First-principles data

RPBE//r²SCAN+rVV10 predicts that the removal of one surface atom as GeCl4(g) on Si0.5Ge0.5(100) p(2×2) buckled-dimer surface with 6.5 Cl atoms nm⁻² adsorbed on the initially clean surface (A = 1.23 nm² per surface cell) (remark: not checked against measurements; an upper bound; one random arrangement of the alloy) has a lowest removal energy found among the sites, with any ligands supplied by the surface of 5.11 eV.
r²SCAN+rVV10 gives the removal of one surface atom as Rh(g) on initially bare Rh(100), after adsorbing 0.9 Br per nm² (1.15 nm² cell) (remark: not checked against measurements; an upper bound; its electronic state is in doubt) a lowest removal energy found among the sites, with any ligands supplied by the surface of 6.38 eV.
HSE06//r²SCAN+rVV10 predicts that the removal of one surface atom as GeS(g) on germanium (100) surface, initially bare with p(2×2) buckled dimers, with 12.5 × 10¹⁴ S atoms/cm² adsorbed (A = 1.28 nm² per surface cell) (remark: not checked against measurements; a rebuilt layer, which a real surface needn't reach; an upper bound) has a lowest removal energy found among the sites, with any ligands supplied by the surface of 2.41 eV.
HSE06//r²SCAN+rVV10 predicts that the removal of one surface atom as CCl4(g) on 4H-SiC(000-1) surface with every top-layer C capped by one H, after 9.2 H per nm² are exchanged for Cl (A = 0.98 nm² per surface cell) (remark: not checked against measurements; a rebuilt layer, which a real surface needn't reach; an upper bound; on the hexagonally stacked one of this polytype's two terraces) has a lowest removal energy found among the sites, with any ligands supplied by the surface of 10.85 eV.
RPBE//r²SCAN+rVV10 gives the removal of one surface atom as Si(g) on Si(111), with one OH on each top Si atom (A = 1.15 nm² per surface cell) (remark: not checked against measurements; an upper bound) a lowest removal energy found among the sites, with any ligands supplied by the surface of 6.37 eV.
HSE06//r²SCAN+rVV10 predicts that the removal of one surface atom as AsO(g) on initially bare GaAs(110), after adsorbing 0.7 O per nm² (1.35 nm² cell) (remark: not checked against measurements; a rebuilt layer, which a real surface needn't reach; an upper bound) has a lowest removal energy found among the sites, with any ligands supplied by the surface of 4.38 eV.
rev-vdW-DF2//r²SCAN+rVV10 gives the removal of one surface atom as NH3(g) on restructured a-Si3N4 with NH2 and NH groups after adsorption of 1.7 HCl molecules per nm² (A = 1.16 nm² per surface cell) (remark: not checked against measurements; a rebuilt layer, which a real surface needn't reach; an upper bound; one patch of a glass that a learned potential made; the starting surface has a lower form) a lowest removal energy found among the sites, with any ligands supplied by the surface of 1.62 eV.
RPBE//r²SCAN+rVV10 gives the removal of one surface atom as H2O(g) on rearranged configuration of clean monoclinic ZrO2(001) after HBr adsorption at 5.6 molecules/nm² (A = 1.07 nm² per surface cell) (remark: not checked against measurements; a rebuilt layer, which a real surface needn't reach; an upper bound) a lowest removal energy found among the sites, with any ligands supplied by the surface of 0.52 eV.
r²SCAN+rVV10 predicts that the removal of one surface atom as Co(g) on CoSi2(111) (Si/Co/Si trilayer termination) + 16.4 N/nm² (adsorbed on the bare surface) (A = 1.10 nm² per surface cell) (remark: not checked against measurements; a rebuilt layer, which a real surface needn't reach; an upper bound; r2SCAN+rVV10's magnetism here may be an artefact) has a lowest removal energy found among the sites, with any ligands supplied by the surface of 4.69 eV.
r²SCAN+rVV10 predicts that the removal of one surface atom as RuBr3(g) on Br-adsorbed Ru(10-10) (θ = 6.5 Br/nm², initially adsorbate-free surface) (A = 0.92 nm² per surface cell) (remark: not checked against measurements; an upper bound; its electronic state is in doubt; r2SCAN+rVV10's magnetism here may be an artefact) has a lowest removal energy found among the sites, with any ligands supplied by the surface of 8.62 eV.
RPBE//r²SCAN+rVV10 predicts that the removal of one surface atom as NH3(g) on initially clean cubic TaN(100) after adsorption of 15.6 H atoms per nm² (A = 0.77 nm² per surface cell) (remark: not checked against measurements; a rebuilt layer, which a real surface needn't reach; an upper bound; r2SCAN+rVV10's magnetism here may be an artefact; the slab may be too thin; the starting surface has a lower form) has a lowest removal energy found among the sites, with any ligands supplied by the surface of 4.35 eV.
RPBE//r²SCAN+rVV10 gives the removal of one surface atom as AgBr(g) on Br-adsorbed Ag(111) (θ = 3.5 Br/nm², initially adsorbate-free surface) (A = 0.86 nm² per surface cell) (remark: not checked against measurements; an upper bound) a lowest removal energy found among the sites, with any ligands supplied by the surface of 1.89 eV.
HSE06//r²SCAN+rVV10 gives the removal of one surface atom as SrBr2(g) on SrO-terminated tetragonal SrTiO3(001), hydroxylated and reconstructed, with bridging OH (two Sr each) and lattice OH, and Br in place of 5.0 OH per nm² (A = 1.21 nm² per surface cell) (remark: not checked against measurements; a rebuilt layer, which a real surface needn't reach; an upper bound) a lowest removal energy found among the sites, with any ligands supplied by the surface of 2.97 eV.